First-principles data

With PBEsol on rescaled r2SCAN geometries, we obtain for a free-standing (11-20) slab, 0.65 nm thick, of hexagonal MoP (molybdenum phosphide) in P-6m2 (4 atomic layers thick, top surface covered by an ordered oxygen overlayer at 5.6 atoms nm⁻², T = 300 K, current ∥ [0001]) (remark: not checked against measurements; a lower magnetic state may have been missed; functionals differ widely on its moments) a ballistic conductance per width (Fermi level shifted by -0.2 eV) of 4.70 G₀/nm, a ballistic conductance per width (Fermi level shifted by -0.1 eV) of 4.41 G₀/nm, a ballistic conductance per width (Fermi level shifted by +0.1 eV) of 4.11 G₀/nm and a ballistic conductance per width (Fermi level shifted by +0.2 eV) of 4.74 G₀/nm.
With PBEsol on rescaled r2SCAN geometries, we obtain for a free-standing (110) slab, 2.92 nm thick, of cubic PtAl2 (platinum dialuminide) in Fm-3m (conduction along [1-10] at 300 K, 14 atomic planes thick) (remark: not checked against measurements) a ballistic conductance per width (Fermi level shifted by -0.2 eV) of 26.0 G₀/nm, a ballistic conductance per width (Fermi level shifted by -0.1 eV) of 26.6 G₀/nm, a ballistic conductance per width (Fermi level shifted by +0.1 eV) of 26.2 G₀/nm and a ballistic conductance per width (Fermi level shifted by +0.2 eV) of 27.0 G₀/nm.